Simulation summary

| Crystal | Space group | Method | Volumetric mass density [g/cm^3] | ΔE vs. competing phases [meV/atom] |
|---|---|---|---|---|
| Ag3PrTe3 | R-3 | r2SCAN | 6.95 | 0 |